formula  case  method  remark  result
hydrogen-passivated silicon (001) surface with 2×1 periodicity  reaction H* + H* → H2(g) (recombinative desorption; both atoms leave one Si atom) with both atoms from the first of two neighbouring top atoms that aren't dimerised (SiH-H and SiH-H), in-plane supercell area 2.36 nm²  r2SCAN+rVV10  not checked against measurements; includes a rearrangement after desorption  desorption energy of the gaseous product -0.18 eV
hydroxylated monoclinic HfO2(-111), with 2.3 terminal OH and 2.3 bridging OH per nm²  reaction O-H* + O-MoO2Cl* → (O)2MoO2* + HCl (later ligand exchange; following O-H* + MoO2Cl2 → O-MoO2Cl* + HCl; the grafted Mo is bonded to two O of the surface), 1.31 nm² cell  r2SCAN+rVV10  not checked against measurements; includes a rearrangement after desorption  desorption energy of the gaseous product -0.97 eV
NH$_2$/NH-terminated β-Si$_3$N$_4$(0001) (6.0 NH$_2$ nm⁻², 6.0 NH nm⁻²)  reaction N-H* + MgCp2 → N-Mg(C5H5)* + CpH (first ligand exchange), in-plane supercell area 1.50 nm²  rev-vdW-DF2//r2SCAN+rVV10  not checked against measurements; includes a rearrangement after desorption  desorption energy of the gaseous product -0.29 eV
Ru(0001) with 4.0×10¹⁴ F/cm² on its terrace  etch step *RuF4 + *F → RuF5(g) (the Ru is an adatom, and takes F from the terrace), 1.01 nm² slab cell  r2SCAN+rVV10  not checked against measurements; the open-shell product is less sure  desorption energy of the gaseous product 4.70 eV; desorption energy of the gaseous product (from its lowest adsorbed form found) 4.79 eV
otherwise H-covered Si(001)-2×1  reaction BH2* + H* → BH* + H2(g) (elimination from an adsorbed fragment; the group's H leaves with the other site's H) at the two atoms of one dimer (Ge-BH2 and Ge-H), 2.36 nm² cell  r2SCAN+rVV10  not checked against measurements; other bonds change too; the surface rearranged as it relaxed  desorption energy of the gaseous product 0.02 eV
clean (110) surface of In$_{0.5}$Ga$_{0.5}$As  etch step *AsH2 + *AsH → *As + AsH3(g) (AsH3 forming from AsH2 and a neighbouring AsH; once the site has reacted with 3 HF), 1.46 nm² slab cell  RPBE//r2SCAN+rVV10  not checked against measurements; a better way to the gas may need less; the alloy is an ordered stand-in  desorption energy of the gaseous product 0.23 eV
α-quartz SiO2(0001) with 9.7 geminal silanols per nm²  etch step (*O)2SiF(OH) + HF(g) + HF(g) → (*O)SiF2(OH) + *OH + HF(g) (HF breaking the Si-O back bond, with a second HF as the proton's relay), 1.44 nm² cell  ωB97M-V//r2SCAN+rVV10 with a CCSD(T) cluster correction  not checked against measurements; a better way to the gas may need less  desorption energy of the gaseous product 0.45 eV
NH$_2$- and H-covered AlN(10$\bar{1}$0), each outermost Al bearing one NH$_2$ and each outermost N one H  reaction N-H* + AlMe3 → N-AlMe2* + CH4 (first ligand exchange), in-plane supercell area 0.93 nm²  rev-vdW-DF2//r2SCAN+rVV10  not checked against measurements; includes a rearrangement after desorption; other bonds change too  desorption energy of the gaseous product -0.11 eV
Au(111) with 7.7×10¹⁴ F/cm² on its terrace  etch step *AuF + *F → AuF2(g) (the Au is an adatom, and takes F from the terrace), 1.16 nm² slab cell  rev-vdW-DF2//r2SCAN+rVV10  not checked against measurements; its electronic state is in doubt; the open-shell product is less sure  desorption energy of the gaseous product 1.71 eV; desorption energy of the gaseous product (from its lowest adsorbed form found) 1.79 eV
β-ZrF$_4$(100) bearing one additional ZrF$_4$ unit  ligand transfer F* + Hhfac → hfac* + HF, which hands hfac to the added Zr atom (originally bonded to 6 F), 1.54 nm² slab cell  ωB97M-V//r2SCAN+rVV10  not checked against measurements; includes a rearrangement after desorption  desorption energy of the gaseous product -0.37 eV
Co(0001) with 4.8×10¹⁴ Br/cm² on its terrace  etch step *CoBr + *Br → CoBr2(g) (the Co is an adatom, and takes Br from the terrace), 0.84 nm² slab cell  rev-vdW-DF2//r2SCAN+rVV10  not checked against measurements; the open-shell product is less sure; the product is barely a minimum  desorption energy of the gaseous product 3.02 eV
fluorinated (010)-oriented beta-phase Ga$_2$O$_3$, fluorine areal density 11.6×10¹⁴ cm⁻²  ligand transfer F* + CCl4 → Cl* + CFCl3, which hands Cl to a top Ga atom (originally bonded to 3 F and 2 O), 1.37 nm² slab cell  r2SCAN+rVV10  not checked against measurements; includes a rearrangement after desorption; the ligand ends on another atom; the surface is metastable, as it has a lower form  desorption energy of the gaseous product 0.07 eV
TiN(111), with a full layer of O in the places of the next N, and H on one O in three  reaction O-H* + Hf(NMe2)4 → O-Hf(NMe2)3* + HNMe2 (first ligand exchange), 0.93 nm² cell  RPBE//r2SCAN+rVV10  not checked against measurements; includes a rearrangement after desorption; other bonds change too  desorption energy of the gaseous product -1.51 eV
ZrO$_2$($\bar{1}$11) (monoclinic, fluorinated surface, 18.0 F/nm²)  ligand transfer F* + BCl3 → Cl* + BFCl2, which hands Cl to a top Zr atom (originally bonded to 5 F and 3 O), 1.33 nm² slab cell  rev-vdW-DF2//r2SCAN+rVV10  not checked against measurements; includes a rearrangement after desorption; the starting site has a lower form; the surface is metastable, as it has a lower form  desorption energy of the gaseous product -0.37 eV
(0001) surface of LaF$_3$  ligand transfer F* + SiHCl(CH3)2 → Cl* + SiHF(CH3)2, which hands Cl to a top La atom (originally bonded to 9 F), 1.33 nm² slab cell  rev-vdW-DF2//r2SCAN+rVV10  not checked against measurements; includes a rearrangement after desorption  desorption energy of the gaseous product -0.30 eV
Al(111) with 0.9×10¹⁴ F/cm² on its terrace  etch step *AlF + *F → AlF2(g) (the Al is an adatom, and takes F from the terrace), 1.10 nm² slab cell  rev-vdW-DF2//r2SCAN+rVV10  not checked against measurements; the open-shell product is less sure  desorption energy of the gaseous product 2.12 eV